We ran DFT-HSE06 on Cs2 I3 Rb1 (100) [No. 71] (t_film = 5.3 Å) and found that its theoretical E_gap is 4.62 eV. When Co1 Ru1 Sc1 Zr1 [No. 99] is calculated with MACE-MPA-0 (machine-learned potential), the minimum optical phonon frequency ω_min at the Γ point (imaginary modes negative) is 110.4 cm-1. When Ti17MoSi6C6 [Amm2] is calculated with TPSS, the average DOS within approximately ±0.4 eV of the Fermi level is 0.582 states/eV per atom. When Mg1 S1 Se1 Zn1 (10-10) [No. 186] (t_film = 3.5 Å) is calculated with DFT-HSE06, the surface energy γ is 0.35 J/m². We ran PET-OMAD-S (machine-learned potential) on Ag2 Ge1 Hg1 Te4 [No. 82] and found that its volume per atom is 31.5 Å3/atom. We ran r2SCAN+SOC on the neutral point defect Zn_V in Ir3 V2 Zn1 [No. 123] (calculated in a cell of 24 atoms) and found that its average DOS within approximately ±0.4 eV of the Fermi level is 0.704 states/eV per atom. When Nb1 Ru2 Ti1 (110) [No. 123] (t_film = 10.8 Å) is calculated with PET-OMAD-S (machine-learned potential), the surface energy γ is 2.35 J/m². We ran MS1 on CsAsS3 [Immm] and found that its formation enthalpy is -0.59 eV atom⁻¹. When the neutral point defect N_i in C3 P1 Zr4 [No. 166] (calculated in a cell of 32 atoms) is calculated with DFT-r2SCAN, the maximum host-atom displacement is 0.234 Å. When Ge2 Ni2 Sc1 [No. 139] is calculated with DFT-r2SCAN, the lattice parameter along the a axis is 3.890 Å, the lattice parameter c is 9.828 Å, the theoretical density is 6.868 g/cm^3, the ⟨dNN⟩ is 2.450 Å and the minimum nearest-neighbour distance is 2.311 Å. We ran SevenNet-l3i5 (machine-learned potential) on Ca1 Ga1 Rh2 Si1 [No. 107] and found that its GH is 36.62 GPa, its Young's modulus E in the Hill approximation is 98.65 GPa, its C11 is 164.1 GPa, its C12 is 84.42 GPa, its C13 is 84.78 GPa and its C33 is 135.9 GPa. We ran r2SCAN50 on Cs2MnF5 [P4/mmm] (remark: not the ground state) and found that its theoretical largest Eg near the Fermi energy is 8.371 eV, its theoretical energy separation between the highest filled and lowest empty states is 8.371 eV and its maximum spin magnetic moment on a single atom is 3.535 μB.